DFT results

Q: What does r²SCAN give for As1 Cl1 Mg4 Se2 (I4/mmm, #139)?
A: The volume is 21 Å³ per atom.

Q: What does vdW-DF-C09 give for Au1 Ca1 Sn1 Zn2 (I4mm, #107) (remark: doubtful: it relaxed to a cell whose proportions differ from the given one's by over 8%)?
A: The volume is 21 Å³ per atom.

Task: estimate the MACE-MPA-0 (machine-learned potential) result for Cu2 Ge1 Pt3 (Cmmm, #65).
Answer: volume 14 Å³ per atom

Q: What does r2SCAN+rVV10 give for Al3 As1 Sb2 (I4̄m2, #119) (under uniaxial strain of -3% in the [001] direction)?
A: The volume is 27 Å³ per atom.

Q: What does r²SCAN give for n = 3 Ruddlesden–Popper Sr₄Ti₃O₁₀ (+1% (001) biaxial strain)?
A: The volume is 13 Å³ per atom.

Q: What does SevenNet-0+D3(BJ) (machine-learned potential) give for Sb1 Te2 (C2/m, #12)?
A: The volume is 31 Å³ per atom.

Q: What does r²SCAN give for Mg1 S3 Zn2 (P3m1, #156)?
A: The volume is 21 Å³ per atom.

Task: estimate the r2SCAN+D3(BJ) result for Se1 V2 (P4/nmm, #129).
Answer: volume 15 Å³ per atom

Q: What does HSE give for Cd3Hg2Zn3S8 (P3m1) (-2% biaxial strain in the (0001) plane)?
A: The volume is 23 Å³ per atom.

Task: estimate the GGA-PBEsol result for ordered CdS₀.₂Se₀.₈ (I4̄, #82).
Answer: volume 27 Å³ per atom

Task: estimate the PET-OMat-S (machine-learned potential) result for ordered Cs₀.₅Rb₀.₅K₀.₇₅Na₀.₂₅S (Fmm2, #42).
Answer: volume 35 Å³ per atom

Task: estimate the rev-vdW-DF2 result for N1 Zr2 (I4₁/amd, #141).
Answer: volume 16 Å³ per atom

Q: What does vdW-DF-cx give for Ge1 Pd3 Sr2 (R3̄m, #166)?
A: The volume is 20 Å³ per atom.

Task: estimate the r²SCAN result for Al5 Ru3 (Amm2, #38).
Answer: volume 14 Å³ per atom

Q: What does GGA-PBEsol give for Cu2 In3 La1 (P6/mmm, #191)?
A: The volume is 21 Å³ per atom.

Q: What does AM05 give for Cl6 Cs2 Li1 Tl1 (Fm3̄m, #225) (+0.5% (001) biaxial strain)?
A: The volume is 29 Å³ per atom.

Task: estimate the AM05 result for Mg4IrCu (I422) (at 10 GPa).
Answer: volume 16 Å³ per atom

Q: What does PET-OMat-S (machine-learned potential) give for Zn5NiO6 (C2/m)?
A: The volume is 10 Å³ per atom.

Task: estimate the optB88-vdW result for ordered Hf₀.₅Zr₀.₅STe (P3̄m1, #164).
Answer: volume 27 Å³ per atom

Q: What does LDA give for ordered Sn₀.₅Ge₀.₅S₀.₂₅Te₀.₇₅ (R3m, #160) (-1.5% (0001) biaxial strain)?
A: The volume is 26 Å³ per atom.

Q: What does PET-OMAD-S (machine-learned potential) give for Ca1 I1 Sb1 Sr1 (R3m, #160)?
A: The volume is 36 Å³ per atom.

Q: What does r²SCAN give for ordered Mg₀.₅Zn₀.₅S₀.₂₅Se₀.₇₅ (R3m, #160)?
A: The volume is 24 Å³ per atom.

Task: estimate the HSE result for Al1 As1 Hf4 N2 (P6̄m2, #187).
Answer: volume 15 Å³ per atom

Task: estimate the PET-MAD-S 1.6 (machine-learned potential) result for Hf4 Pd1 (I4/mmm, #139).
Answer: volume 21 Å³ per atom